Simulation summary

InAs/InAlAs (In content 62.5%), pseudomorphic on InAs$_{0.75}$P$_{0.25}$(001)
functional: HSE06 + SOC
electron barrier from the first layer into the second: 0.485 eV
hole barrier from the first layer into the second: 0.151 eV
calculated first layer's gap: 0.308 eV
calculated second layer's gap: 0.943 eV

In$_{0.6875}$Ga$_{0.3125}$As$_{0.8125}$P$_{0.1875}$/In$_{0.4375}$Al$_{0.5625}$As$_{0.5}$P$_{0.5}$, pseudomorphic on In$_{0.4375}$Al$_{0.5625}$As$_{0.5}$P$_{0.5}$(001)
functional: HSE06 + SOC
electron barrier from the first layer into the second: 0.713 eV
hole barrier from the first layer into the second: 0.562 eV
calculated first layer's gap: 0.694 eV
calculated second layer's gap: 1.97 eV

hexagonal YSi$_2$(10-10) on a cubic SrTiO$_3$(100) substrate
functional: r2SCAN+rVV10 with HSE06 band edges
remark: this method failed a lab check: a barrier's change between two metals on one substrate
electron barrier: 0.400 eV
hole barrier: 2.94 eV

3C-Ag(100) on a zircon-type HfSiO$_4$(110) substrate
functional: r2SCAN+rVV10 with HSE06 band edges
remark: this method failed a lab check: a barrier's change between two metals on one substrate
electron barrier: 2.07 eV
hole barrier: 5.22 eV

TiO$_2$(112) [I4$_1$/amd] grown on cubic CaO(100)
functional: r2SCAN+rVV10
work of separation: 0.395 J/m²
shortest distance across: 2.53 Å
interface dipole: 0.926 eV

GaAsSb (Sb content 43.75%)/AlAs, pseudomorphic on GaAs(001)
functional: HSE06 + SOC
electron barrier from the first layer into the second: -0.0899 eV
hole barrier from the first layer into the second: 1.27 eV
calculated first layer's gap: 0.794 eV
calculated second layer's gap: 1.97 eV

chalcopyrite As$_2$BeGe
functional: DFT-r2SCAN
magnetic moment: 0.0 μB/atom

PbTiO$_3$/SrSnO$_3$, pseudomorphic on SrSnO$_3$(001)
functional: a dielectric-dependent hybrid + SOC
remark: this method failed a lab check: barrier for electrons
electron barrier from the first layer into the second: 0.177 eV

MAX-phase Zr$_2$InN(0001) on a cubic perovskite KTaO$_3$(100) substrate
functional: r2SCAN+rVV10 with HSE06 band edges
remark: this method failed a lab check: a barrier's change between two metals on one substrate
electron barrier: -0.155 eV
hole barrier: 3.59 eV

α-CaF$_2$(110) grown on cubic MgS(100)
functional: r2SCAN+rVV10 with HSE06 band edges
valence offset (film less substrate): -4.89 eV
conduction offset (film less substrate): 0.768 eV

Fm-3m LiI(100) on Fdd2 Ba3P4(110)
functional: r2SCAN+rVV10 with HSE06 band edges
valence offset (film less substrate): -2.20 eV
conduction offset (film less substrate): 1.69 eV

orthorhombic Sb$_2$Se$_3$(100) grown on cubic IrP$_3$(110)
functional: r2SCAN+rVV10 with HSE06 band edges
valence offset (film less substrate): -1.01 eV
conduction offset (film less substrate): -0.367 eV

Cu alloyed with N (T = 600 K)
functional: DFT-r2SCAN
free energy of segregation to grain boundaries: -0.605 eV
segregation energy at the deepest site: -0.872 eV
volume added per dissolved atom: 9.88 Å³

Pb on CdS(0001)
functional: DFT-r2SCAN
interface energy: 0.216 J/m²

face-centered cubic Pt(100) grown on CuAu-I-type MnPt(001), fit 2
functional: r2SCAN+rVV10
work of separation: 6.03 J/m²
shortest distance across: 2.66 Å
contact potential: 1.29 eV

cubic HfC(100) grown on tetragonal RuIn$_3$(100)
functional: r2SCAN+rVV10
remark: this method failed a lab check: work of separation
work of separation: 2.16 J/m²